Compound & Symmetry & Theory & Result \\
\hline
Au14SnSb & Amm2 & r²SCAN & occupation n_5s per Sb atom 1.8; barycentre of the filled part of the Sb 5s band referenced to the Fermi energy -9.42 eV; occupation n_5p per Sb atom 3.4; barycentre of the filled part of the Sb 5p band referenced to the Fermi energy -3.77 eV \\
RbNaSb2O4 & C2 & r²SCAN & hole eff. mass (13° from c) 1.5 mₑ; effective mass of holes at 13° to the bc-plane normal 7.2 mₑ; effective hole mass parallel to b 7.7 mₑ \\
Th4Sb2AsP & P2/m & r2SCAN+rVV10 & absorption cross section per particle volume (C_abs/V) for a small sphere immersed in water, 400 to 700 nm 12 μm²/μm³; absorption cross section per particle volume (C_abs/V) for a small sphere immersed in water, 700 to 1350 nm 12 μm²/μm³ \\
NaRa4Sb3O12 & Im-3m & r2SCAN shifted to the HSE06 gap & refractive index extrapolated to infinite wavelength 1.98; electronic dielectric constant 3.91; n(589 nm) 2.02; reciprocal dispersive power 30; threshold energy for direct absorption of 1 per micrometer 3.64 eV; calculated optical absorption onset relative to E_g 0.33 eV \\
Pt & Im-3m & r²SCAN & d_NN(Pt–Pt) 2.72 angstrom \\
CuSb6O8(SO4)2 & P-1 & r2SCAN+rVV10 & magnitude of the S quadrupole coupling constant 4.08 MHz; frequency of the uppermost S NQR line 2.21 MHz \\
Sc4AsP2 & Cmcm & r²SCAN & occupation n_3p per P atom 4.1; barycentre of the filled part of the P 3p band referenced to the Fermi energy -3.43 eV \\
SrCaSi & P4/nmm & r²SCAN & shear modulus 20.9 GPa; elastic modulus 52.1 GPa; Poisson's ratio 0.25; volumetric mass density 2.75 g/cm3; bulk modulus of elasticity 34.3 GPa; A_U 0.41 \\